First-principles data

We ran r2SCAN ΔSCF on r2SCAN+rVV10 geometries on a surface P atom (bonded to 3 In, and to Hf of the adsorbate; 0.3 Å below the adsorbate-free surface's top heavy atom) beside the adsorbed product of the step HfCl4 → HfCl3* + Cl* on clean (110) surface of InP (0.68 nm⁻² coverage) (remark: its lab check passed, but had no case like this; the product may have lower forms) and found that its binding energy Eb of the phosphorus 2p3/2 level with respect to the vacuum level of the surface without adsorbates (calibrated to one measured line) is 133.63 eV, its P 2p3/2 core-level shift with respect to the substrate line is 0.31 eV, its P 2p3/2 CLS in the initial-state approximation, relative to the substrate peak is 0.02 eV and its final-state contribution to the P 2p3/2 core-level shift relative to the substrate peak is 0.29 eV.

We ran r2SCAN ΔSCF on r2SCAN+rVV10 geometries on a P atom (in PH2; bonded to 2 H, and to 2 Ir of the surface) of reacted PH3 (split into PH2 (on Ir) and H (on Ir)) on bare Ir(111) (coverage 0.98 per nm²) (remark: its lab check passed, but had no case like this; other products may be lower) and found that its EB(P 2p3/2) (EF = 0, calibrated to one experimental line) is 129.94 eV.

We ran HSE06 ΔSCF on r2SCAN+rVV10 geometries on a P atom (bonded to 3 H, and to Si of the surface) of intact adsorbed PH3 on Si(100)-p(2×2) (clean, buckled dimers) (0.85 nm⁻² coverage) (remark: its lab check passed, but had no case like this) and found that its binding energy Eb of the phosphorus 2p3/2 level with respect to the vacuum level of the surface without adsorbates (calibrated to one measured line) is 137.02 eV.

When a P atom (bonded to 3 F) of gaseous phosphorus trifluoride (PF3) (isolated-molecule calculation) is calculated with r2SCAN ΔSCF on r2SCAN+rVV10 geometries, the vacuum-referenced P 2p3/2 core-level binding energy calibrated against one experimental peak is 141.84 eV, the shift in P 2p3/2 core ionisation energy relative to phosphorus attached to 3 H in PH3 gas is 4.80 eV, the initial-state P 2p3/2 chemical shift referenced to P bonded to 3 H atoms in the free PH3 molecule is 4.02 eV and the final-state contribution to the P 2p3/2 core-level shift relative to P bonded to 3 H in gas-phase PH3 is 0.78 eV.

We ran PBEsol ΔSCF on r2SCAN+rVV10 geometries on a P atom (bonded to 3 H, and to Co of the surface) of intact adsorbed PH3 on pristine CoSi2(111) terminated by a complete Si–Co–Si triple layer (0.91 nm⁻² coverage) (remark: its lab check passed, but had no case like this) and found that its EB(P 2p3/2) (EF = 0, calibrated to one experimental line) is 130.72 eV.

When a P atom (in a molecule with no bond to the surface; bonded to 3 O and C) of intact adsorbed BuPO3H2 on silanol-terminated SiO2 (α-cristobalite, (101) face) with 4.9 single ≡Si–OH sites per nm² (0.61 nm⁻² coverage) is calculated with PBEsol ΔSCF on r2SCAN+rVV10 geometries (remark: its lab check passed, but had no case like this), the binding energy Eb of the phosphorus 2p3/2 level with respect to the vacuum level of the surface without adsorbates (calibrated to one measured line) is 138.96 eV.

We ran RPBE ΔSCF on r2SCAN+rVV10 geometries on a P atom (bonded to 3 Ru of the surface) of reacted PCl3 (split into P (on Ru) and 3 × Cl (on Ru)) on Ru(0001) (clean surface) (0.99 nm⁻² coverage) (remark: its lab check passed, but had no case like this; other products may be lower) and found that its EB(P 2p3/2) (EF = 0, calibrated to one experimental line) is 128.26 eV.

We ran PBEsol ΔSCF on r2SCAN+rVV10 geometries on a P atom (bonded to 3 H, and to Hf of the surface) of intact adsorbed PH3 on amorphous HfO2 with 6.7 OH per nm² (coverage 0.84 per nm²) (remark: its lab check passed, but had no case like this; one small patch, and a learned potential made the glass) and found that its binding energy Eb of the phosphorus 2p3/2 level with respect to the vacuum level of the surface without adsorbates (calibrated to one measured line) is 135.87 eV.

When a P atom (bonded to 3 O of the surface) of reacted PCl3 (split into P (on O) and 3 × Cl (on Al)) on clean (0001) face of Al2O3 in the alpha phase (0.73 nm⁻² coverage) is calculated with HSE06 ΔSCF on r2SCAN+rVV10 geometries (remark: its lab check passed, but had no case like this; other products may be lower), the binding energy Eb of the phosphorus 2p3/2 level with respect to the vacuum level of the surface without adsorbates (calibrated to one measured line) is 138.48 eV.

We ran r2SCAN ΔSCF on r2SCAN+rVV10 geometries on a P atom (bonded to 3 H, and to Ru of the surface) of intact adsorbed PH3 on bare RuAl(110) (coverage 1.00 per nm²) (remark: its lab check passed, but had no case like this; at best metastable, as a reacted form is lower) and found that its EB(P 2p3/2) (EF = 0, calibrated to one experimental line) is 130.59 eV.

When a P atom (bonded to 3 H, and to Zn of the surface) of intact adsorbed PH3 on bare amorphous InGaZnO4 (coverage 0.86 per nm²) is calculated with r2SCAN ΔSCF on r2SCAN+rVV10 geometries (remark: its lab check passed, but had no case like this; one small patch, and a learned potential made the glass), the binding energy Eb of the phosphorus 2p3/2 level with respect to the vacuum level of the surface without adsorbates (calibrated to one measured line) is 137.95 eV.

We ran HSE06 ΔSCF on an added P atom (bonded to 1 O at 1.63 Å and 2 Ge at 2.36 Å; 0.3 Å into the Si0.75Ge0.25 from the Si0.75Ge0.25/SiO2 interface at the channel's lower face) at a Si dangling bond (backed by two Ge and one O) with P in place of the Si (charge 0; 0.3 Å into the Si0.75Ge0.25 from the Si0.75Ge0.25/SiO2 interface at the channel's lower face) in a stack of HfO2/SiO2 dielectric stack on the (001) surface of Si0.75Ge0.25 constrained in plane to the Si lattice constant (remark: atoms' shifts narrowly missed their lab check; one small model of the interface; the alloy is an ordered stand-in) and found that its EB(P 2p3/2) vs. Si0.75Ge0.25 VBM, calibrated on one measured line is 129.79 eV.

We ran r2SCAN ΔSCF on HSE06 geometries on an added P atom (bonded to 1 O at 1.66 Å and 2 Si at 2.27 to 2.29 Å; 0.5 Å into the Si from the Si/SiO2 interface at the channel's upper face) at a Si dangling bond (backed by two Si and one O) with P in place of the Si (charge 0; 0.5 Å into the Si from the Si/SiO2 interface at the channel's upper face) in a stack of HfO2/SiO2 on Si(001) (remark: atoms' shifts narrowly missed their lab check; one small model of the interface) and found that its E_VBM(Si) − ECL(P 2p3/2), calibrated to one experimental line is 129.71 eV.

When a P atom (bonded to 3 Rh of the surface) of reacted PCl3 (split into P (on Rh) and 3 × Cl (on Rh)) on Rh(111) (clean surface) (1.01 nm⁻² coverage) is calculated with RPBE ΔSCF on r2SCAN+rVV10 geometries (remark: its lab check passed, but had no case like this; other products may be lower), the EB(P 2p3/2) (EF = 0, calibrated to one experimental line) is 128.59 eV.

We ran r2SCAN ΔSCF on r2SCAN+rVV10 geometries on a P atom (bonded to 3 C, and to Cu of the surface) of intact adsorbed PMe3 on Cu(111) (clean surface) (1.14 nm⁻² coverage) (remark: its lab check passed, but had no case like this) and found that its EB(P 2p3/2) (EF = 0, calibrated to one experimental line) is 130.92 eV.

When a P atom (bonded to 2 H and C) of gaseous (tert-butyl)phosphine (PH2(tBu)) (isolated-molecule calculation) is calculated with RPBE ΔSCF on r2SCAN+rVV10 geometries, the vacuum-referenced P 2p3/2 core-level binding energy calibrated against one experimental peak is 135.98 eV and the shift in P 2p3/2 core ionisation energy relative to phosphorus attached to 3 H in PH3 gas is -1.06 eV.